Measurements on Al2S3 (P61) find a formation enthalpy of -724 kJ/mol (single crystal, 298 K). Al2S3 [#9] was studied in DFT (LDA) (remark: doubtful: it includes the strain energy of another functional's geometry), where its formation energy equals -1.2 eV/atom.
Within MACE-MPA-0 (machine-learned potential), AgOsCa2O6 [#225] is found to have a formation energy of -1.6 eV/atom.